At the rev-vdW-DF2 level, the band of the Mo-N stretch of N bonded to Mo and Si (mixed with the twist of NH2 bonded to two Si; one mode per cell) at the reacting site before the step N-MoCl4* + NH3 → N-MoCl3(NH2)* + HCl (earlier: MoCl5 binds at N-H and loses Cl as HCl; one surface proton had also moved) on β-Si3N4(0001) with 6.0 NH2 and 6.0 NH per nm² (1.5 nm² cell) shows an average length of the stretching bonds of 1.737 Å.
According to DFT-PBEsol, the band of the Ge-O stretch of O bonded to Ge and Mo (mixed with the skeletal bend at Mo bonded to Cl and three O; one mode per cell) at the reacting site after the step O-H* + MoO2Cl2 → O-MoO2Cl* + HCl on Ge(100)-(2×1), with one OH and one H on each dimer, and every OH on the same side of the row (1.3 nm² cell) (remark: the product may have lower forms) has an average length of the stretching bonds of 1.839 Å.
At the DFT-PBEsol level, the band of the O-H stretch of hydrogen-bonded OH bonded to Si (the 3rd highest in wavenumber of 3 such; one mode per cell) at the reacting site after the step O-H* + SiMe3(NMe2) → O-SiMe2(NMe2)* + CH4 on a-SiO2 (4.1 OH/nm²) (1.5 nm² supercell) (remark: one small patch, and a learned potential made the glass; the product may have lower forms) shows an average length of the stretching bonds of 1.117 Å.
According to r2SCAN+rVV10, the band of the Hf-F stretch of F bonded to two Hf (mixed with the antisymmetric Hf-F stretch of F bonded to three Hf; skeletal bend at Hf bonded to five F and three O; 6 modes per cell) on fluorinated monoclinic HfO2(-111), with 18.3 F per nm² (1.3 nm² supercell) has an average length of the stretching bonds of 2.008 Å and a longitudinal interatomic force constant (Cartesian IFC) of the bond of 12.9 eV/Å².
According to rev-vdW-DF2, the band of the Mo-O stretch of O bonded to Al and Mo (mixed with the bend of OH bonded to two Al; one mode per cell) at the reacting site after the step O-H* + MoCl5 → O-MoCl4* + HCl on hydroxylated α-Al2O3(0001) surface with 15.3 bridging OH groups per nm² (1.4 nm² supercell) (remark: the product may have lower forms) has an average length of the stretching bonds of 1.720 Å.
At the DFT-PBEsol level, the band of the Si-H stretch of SiH bonded to B and two Si (one mode per cell) at the reacting site after the step BH3(g) → BH2* + H* (at the two atoms of one dimer (bare Si and bare Ge)) on Si(001)-2×1 with adsorbed H on all spectator sites (2.4 nm² supercell) (remark: the product may have lower forms) shows an average length of the stretching bonds of 1.514 Å.
According to r2SCAN+rVV10, the band of the S-H stretch of SH2 bonded to Zn (mixed with the S-H stretch of SH bonded to Zn; the highest in wavenumber of 6 such; one mode per cell) on zinc-blende ZnS(110) with 1 ML of H2S (one per surface Zn), one-third dissociated into SH and H (1.2 nm² supercell) has an average length of the stretching bonds of 1.346 Å, a longitudinal interatomic force constant (Cartesian IFC) of the bond of 24.6 eV/Å² and a portion of the band attributable to the stated motion of 73 %.
At the DFT-PBEsol level, the band of the As-H stretch of AsH bonded to three Al (one mode per cell) at the reacting site after the step AsH2C(CH3)3(g) → AsHC(CH3)3* + H* (at two bonded surface atoms (bare Al and bare As)) on clean AlAs(110) (1.4 nm² supercell) (remark: the product may have lower forms) shows an average length of the stretching bonds of 1.522 Å.
According to r2SCAN+rVV10, the band of the Al-N stretch of NH2 bonded to Al (mixed with the motion of the slab's own bonds; one mode per cell) on AlN(10-10) with 1 ML NH2 atop surface Al and 1 ML H atop surface N (one per site) (0.9 nm² supercell) has an average length of the stretching bonds of 1.829 Å, a longitudinal interatomic force constant (Cartesian IFC) of the bond of 15.5 eV/Å² and a portion of the band attributable to the stated motion of 59 %.
At the DFT-PBEsol level, the band of the O-H stretch of OH bonded to three In (one mode per cell) at the reacting site before the step O-H* + MoO2Cl2 → O-MoO2Cl* + HCl on hydroxylated (111) surface of bixbyite In2O3 with a bridging OH density of 3.4 nm⁻² (1.8 nm² supercell) shows an average length of the stretching bonds of 0.974 Å.
According to r2SCAN+rVV10, the band of the O-H stretch of OH bonded to three Mg (6 modes per cell) at the reacting site before the step O-H* + MoO2Cl2 → O-MoO2Cl* + HCl on hydroxylated MgO(111), with 13.1 bridging OH per nm² (0.9 nm² supercell) has an average length of the stretching bonds of 0.954 Å and a longitudinal interatomic force constant (Cartesian IFC) of the bond of 52.6 eV/Å².
At the DFT-PBEsol level, the band of the symmetric Mo-O stretch of O bonded to three Mo (mixed with the motion of the slab's own bonds; 8 modes per cell) on Mo(110), with half a layer of O in threefold hollows (2×1) (1.1 nm² supercell) shows an average length of the stretching bonds of 2.041 Å.
According to rev-vdW-DF2, the band of the antisymmetric N-H stretch of NH2 bonded to N and Ru (one mode per cell) at the reacting site after the step N2H4 → NHNH2* + H* (N2H4 dissociates at a bond to H) on bare ruthenium (0001) substrate (1.0 nm² supercell) (remark: the product may have lower forms) has an average length of the stretching bonds of 1.031 Å.